r²SCAN with HSE06 band edges run on NdBi2O4I (P4/mmm), O vacancy, in the growth that favours it most (remark: further charges may be stable) finished: formation energy with Fermi level in mid gap = -0.22 eV
r2SCAN run on Ni₂MnGa (Fm-3m, no. 225), (111) surface plane, outermost layer a half-occupied layer of Mn, subsurface Ni finished: moment within spheres of topmost atoms (Mn) = 4.01 μB, moment within spheres of topmost atoms (Ni) = 0.43 μB